Computed values

## MgInZn2 (Cmmm)
PBEsol results
lowest optical phonon at the zone centre (negative if imaginary): -34.21 cm⁻¹

## BaLa2Zn2 (Cmmm), cell parameters taken from BaCa2Zn2
PET-OMat-S (machine-learned potential) results
lowest optical phonon at the zone centre (negative if imaginary): 27.19 cm⁻¹

## SrHgF4 (P4/mmm)
PBEsol results
lowest optical phonon at the zone centre (negative if imaginary): 83.20 cm⁻¹
mean electronic relative permittivity: 2.912
onset of strong absorption (10 per μm): 3.840 eV
reflectance at 589 nm: 7.826 %
refractive index at 589 nm: 1.777
extinction coefficient at 589 nm: 0.000

## YZrFeAl3 (R3m)
PET-OMat-S (machine-learned potential) results
lowest optical phonon at the zone centre (negative if imaginary): 94.13 cm⁻¹

## Sc2SnN3 (Immm)
HSE06 results
lowest optical phonon at the zone centre (negative if imaginary): 63.34 cm⁻¹

## VNi2Si3 (P-4m2)
HISS results
lowest optical phonon at the zone centre (negative if imaginary): 149.2 cm⁻¹

## AgGa2AsTe2 (I-4m2)
PBEsol results
lowest optical phonon at the zone centre (negative if imaginary): 31.45 cm⁻¹

## As3AlN3Sb (Cm)
r²SCAN results
lowest optical phonon at the zone centre (negative if imaginary): -196.9 cm⁻¹

## Co2N (Pnnm), (001) in-plane biaxial strain of +0.8%
PET-OMAD-S (machine-learned potential) results
lowest optical phonon at the zone centre (negative if imaginary): 117.6 cm⁻¹

## TiIr2 (Cmmm)
PBEsol results
lowest optical phonon at the zone centre (negative if imaginary): 92.85 cm⁻¹
electron-phonon coupling constant λ: 0.346
electrons' mean free path at 300 K: 7.388 nm

## TiSiO4 (Pnc2)
PBEsol results
lowest optical phonon at the zone centre (negative if imaginary): 176.7 cm⁻¹
mean electronic relative permittivity: 5.641
mean lattice thermal conductivity at 300 K: 10.57 W/(m K)
mean lattice thermal conductivity at 300 K with a single isotope of each element: 10.63 W/(m K)
long-wavelength refractive index (mean over directions): 2.375

## ordered GaSe0.75S0.25 (P6_3mc), (0001) in-plane biaxial strain of +2.4%
r²SCAN+D3(BJ) results
lowest optical phonon at the zone centre (negative if imaginary): 13.04 cm⁻¹

## V3S2 (I4/mmm)
r²SCAN+D3(BJ) results
lowest optical phonon at the zone centre (negative if imaginary): 83.92 cm⁻¹

## CoNiGe2Si2 (R-3m)
HSE06 results
lowest optical phonon at the zone centre (negative if imaginary): 93.47 cm⁻¹

## RbPtO6Br (P312)
PBEsol results
lowest optical phonon at the zone centre (negative if imaginary): 66.06 cm⁻¹

## Na2CaCd2Te4 (C2/m)
PBEsol results
lowest optical phonon at the zone centre (negative if imaginary): 32.86 cm⁻¹

## Sr2YS3 (P-3m1)
PBEsol results
lowest optical phonon at the zone centre (negative if imaginary): 102.7 cm⁻¹
resistivity from phonons at 300 K (in the basal plane): 25.18 μΩ cm
resistivity from phonons at 300 K (along c): 108.1 μΩ cm
electron-phonon coupling constant λ: 0.252
electrons' mean free path at 300 K: 9.021 nm

## Ba3MoO6 (C2/m), +1.5% (001) biaxial strain, out-of-plane dimension fixed
r²SCAN results
lowest optical phonon at the zone centre (negative if imaginary): 57.44 cm⁻¹
mean electronic relative permittivity: 4.421
long-wavelength refractive index (mean over directions): 2.103

## NbWMo4 (P3m1)
PBEsol results
lowest optical phonon at the zone centre (negative if imaginary): 168.5 cm⁻¹
resistivity from phonons at 300 K (in the basal plane): 4.683 μΩ cm
resistivity from phonons at 300 K (along c): 4.664 μΩ cm
electron-phonon coupling constant λ: 0.295
electrons' mean free path at 300 K: 16.47 nm

## Ta5Mo (C2/m), cell parameters taken from V5Mo
PBEsol results
lowest optical phonon at the zone centre (negative if imaginary): 143.4 cm⁻¹

## ScTiP2 (R-3m), at 15 GPa
PBEsol results
lowest optical phonon at the zone centre (negative if imaginary): 252.5 cm⁻¹

## KCu3O2 (P-3m1)
r²SCAN results
lowest optical phonon at the zone centre (negative if imaginary): 49.46 cm⁻¹

## ordered Rb0.5Li0.5Cl (P4/nmm), +0.8% [001] uniaxial strain
PBEsol results
lowest optical phonon at the zone centre (negative if imaginary): 38.51 cm⁻¹
mean electronic relative permittivity: 2.613
long-wavelength refractive index (mean over directions): 1.616
birefringence (extraordinary less ordinary index): -0.021

## SrCaMgPSb (Cmc2_1)
PET-OMAD-S (machine-learned potential) results
lowest optical phonon at the zone centre (negative if imaginary): 57.75 cm⁻¹
mean lattice thermal conductivity at 300 K: 1.452 W/(m K)
mean lattice thermal conductivity at 300 K with a single isotope of each element: 1.465 W/(m K)

## HfNi5 (Cmmm), (100) in-plane biaxial strain of +3%
r²SCAN results
lowest optical phonon at the zone centre (negative if imaginary): 119.0 cm⁻¹

## Ta2Co3Cu (R-3m)
CHGNet 0.3.0 (machine-learned potential) results
lowest optical phonon at the zone centre (negative if imaginary): -83.53 cm⁻¹

## Cs2AlH5 (P4/mmm)
PET-OMAD-S (machine-learned potential) results
lowest optical phonon at the zone centre (negative if imaginary): 57.68 cm⁻¹

## Ta2Pd3Ag (P4mm)
PBEsol results
lowest optical phonon at the zone centre (negative if imaginary): 79.56 cm⁻¹

## NiSn (Pmmn)
r²SCAN results
lowest optical phonon at the zone centre (negative if imaginary): 77.73 cm⁻¹

## NbPt4 (I4/m)
HSE06 results
lowest optical phonon at the zone centre (negative if imaginary): 95.05 cm⁻¹

## Ba2AlNbO6 (Fm-3m), +3% uniaxial strain along [111], other dimensions held
PBEsol results
lowest optical phonon at the zone centre (negative if imaginary): 118.9 cm⁻¹
mean electronic relative permittivity: 4.943
long-wavelength refractive index (mean over directions): 2.223
birefringence (extraordinary less ordinary index): 0.011

## HgCd2S2Te (P3m1)
Stillinger-Weber (force field) results
lowest optical phonon at the zone centre (negative if imaginary): 27.55 cm⁻¹